Pt₂GeSi₂ (P2₁/m); r²SCAN-L; average DOS within approximately ±0.2 eV of the Fermi level 0.319 states/eV per atom